DFT results

[r2SCAN] vacant O site with NH introduced, located close to where amorphous SiO₂ meets amorphous InGaZnO₄ in model 2, 1.7 angstroms inside the SiO₂ (amorphous) from interface 1 (remark: one site in one model; not checked against measurements): Eb (positive if bound) relative to an isolated NH radical at fixed charge 0 = 7.01 eV, energy gained on binding a free NH radical with the Fermi level at the bottom of the amorphous InGaZnO₄ conduction band = 7.01 eV